compound  symmetry  system  lab value  functional  remark  result
HfSiO4  I41/amd  (110) surface, 9.4 Å film  -  PBE  -  ⟨d_NN⟩ 1.726 Å; slab thickness between the outermost nuclei 8.911 Å; shortest nearest-neighbor distance 1.631 Å
cubic scandium nitride  -  -  -  r2SCAN  -  G_H 167.6 GPa; Hill Young's modulus E_H 398.1 GPa; elastic constant C11 417.1 GPa; elastic constant C12 109.9 GPa; elastic constant C44 177.7 GPa; ν_H 0.188
FeB-type hafnium monosilicide  -  (100) slab, 10.2-Å-thick slab  -  PBE  -  computed energy gap 0.00 eV
Cd2Al3CrS8  R-3m  -  -  r2SCAN  -  cell length a 7.264 Å; lattice parameter c 17.90 Å
beta-NaFeO2-type magnesium silicon nitride  -  (100) slab, 13.3-Å-thick slab  -  HSE06@PBE  -  ionization energy 5.71 eV
cesium iodate  R3m, #160  neutral native I interstitial, 35-site supercell  -  PBEsol  -  net spin magnetic moment per cell 1 Bohr magnetons; maximum atom-resolved spin moment 0.328 Bohr magnetons
NbC  F-43m  (110) surface, 6.8 Å film  NbC (Fm-3m): mean surface energy = 2.35 J/m²  PET-OMat-S (machine-learned potential)  -  surface energy γ 1.81 J m-2
AuBeSb  Cmc21  neutral Au-on-Sb antisite, 24-atom cell, from the pure elements  -  MS2  doubtful: it includes the strain energy of another functional's geometry  energy of formation 0.72 eV